Simulation summary

formula, case, method, remark, initial-state term of ΔE_B(As 3d) (defective minus perfect crystal) [eV]
zinc-blende AsGa, "Ta-for-Ga substitution, charge +2, atom: As with 1 Ta at 2.47 Å and 3 Ga at 2.53 Å, 2.5 Å from the defect", r2SCAN ΔSCF, such values missed their lab check; one k-point can split like atoms by about 0.3 eV, 0.54